First-principles data

transition state of the gas-phase reaction Hf(N(CH3)2)3Cp + HOSiH2OSiH2OH → Hf(OSiH2OSiH2OH)(N(CH3)2)3 + CpH, singlet path; path: proton relay through the neighboring OH; second reactant: a molecular model of a pair of neighbouring silanols; surface modeled: silica by ωB97X-D3(BJ) -> Hf-C distance (breaking bond) 2.62 Å, Hf-C Mayer bond order (breaking bond) 0.61, H-O distance (shorter breaking bond) 1.17 Å, H-O Mayer bond order (shorter breaking bond) 0.49, H-O distance (longer breaking bond) 1.41 Å, H-O Mayer bond order (longer breaking bond) 0.23